Relaxed structures from a DFT study of the aqueous cleavage of the Hf-N bond of Hf(NH2)3-NHHf(NH2)3 (a cluster model of a nitrogen-rich nitride of Hf) by H3PO4; 3 further explicit waters

They can include metastable forms and fragments. Learned potentials proposed many of the starting structures.

An intermediate (22 H, 2 Hf, 7 N, 7 O and 1 P atoms, singlet), relaxed in B3LYP-D4 in a continuum of water:
39
pbc="F F F"
N 0.157 -1.643 -1.701
Hf 1.198 0.473 -1.697
N -0.679 0.92 -3.146
N 1.969 -0.422 -3.835
N -0.009 1.154 -0.168
Hf -0.597 0.429 1.697
N -2.588 -0.319 0.609
N 0.694 2.171 2.668
N -1.626 -0.706 3.619
O 0.735 -2.945 3.132
P 1.02 -1.951 2.023
O -0.269 -1.685 1.139
O 2.216 -2.331 1.157
O 1.171 -0.477 2.587
O 2.08 2.175 -2.341
O -1.957 1.889 2.281
O 2.67 -0.458 -0.724
H 0.761 -2.403 -2.022
H -2.354 -1.062 -0.052
H -0.566 0.663 -4.13
H -1.536 0.462 -2.825
H 1.927 0.271 -4.588
H 2.952 -0.697 -3.757
H 1.469 -1.247 -4.175
H -3.304 -0.7 1.232
H -3.037 0.426 0.071
H 0.383 3.1 2.374
H 0.639 2.153 3.69
H -1.465 -0.17 4.476
H -1.216 -1.632 3.772
H 2.63 2.369 -3.109
H 1.684 2.088 2.427
H -2.638 -0.832 3.549
H -2.905 1.706 2.246
H 2.546 -1.165 -0.035
H -0.051 -1.82 -0.701
H -0.876 1.925 -3.136
H -0.506 2.025 -0.389
H -0.723 -1.733 -2.215

An intermediate (22 H, 2 Hf, 7 N, 7 O and 1 P atoms, singlet), relaxed in B3LYP-D4 in a continuum of water:
39
pbc="F F F"
N 0.749 1.922 -1.59
Hf 1.133 -0.4 -1.61
N 3.385 0.479 -1.428
N 1.508 0.225 -3.939
N 1.08 -0.455 0.472
Hf -0.454 0.017 1.768
N -1.908 -1.64 0.935
N -2.3 0.031 3.372
N 0.181 -1.843 3.108
O -2.08 2.486 -1.473
P -2.695 1.541 -0.437
O -1.544 1.276 0.657
O -3.016 0.16 -1.05
O -3.89 2.139 0.298
O 2.056 -2.133 -2.079
O 0.481 1.222 3.092
O -0.746 -0.805 -2.093
H 1.152 2.448 -2.369
H -2.457 -1.156 0.2
H 3.939 -0.142 -0.831
H 3.893 0.544 -2.314
H 0.757 0.818 -4.304
H 2.383 0.718 -4.141
H 1.515 -0.616 -4.522
H -1.413 -2.411 0.48
H -2.569 -2.063 1.589
H -2.517 -0.861 3.824
H -2.141 0.703 4.127
H 1.169 -1.761 3.365
H 0.086 -2.742 2.628
H 2.95 -2.33 -2.383
H -3.16 0.33 2.901
H -0.333 -1.933 3.99
H 0.173 1.604 3.923
H -1.616 -0.455 -1.754
H -0.272 2.132 -1.581
H 3.441 1.406 -0.999
H 1.946 -0.795 0.905
H 1.131 2.34 -0.738
